DFT results

* RuTi4 (space group R-3m, #166): r2SCAN+SOC D(E) averaged from about 0.2 eV below to about 0.2 eV above EF 0.880 states/eV per atom
* Bi2CaLi2Na2 (space group R-3m, #166), bismuth-site silicon, substitution level 1/8: r2SCAN meta-GGA a-axis lattice constant 4.922 Å, lattice parameter c 25.96 Å, average distance from the impurity site to the 3 nearest atoms 2.723 Å, relative change in mean atomic volume -2.300 %
* B2Ba2CoO6(100) (space group C2/m, #12), thickness t = 4.2 Å: r2SCAN+rVV10 (remark: not the ground state) magnetic moment 0.3 μB per atom
* BaAl2S4 (space group I422): HSEsol+SOC (remark: doubtful) hole effective mass (harmonic mean over directions) 0.859 m0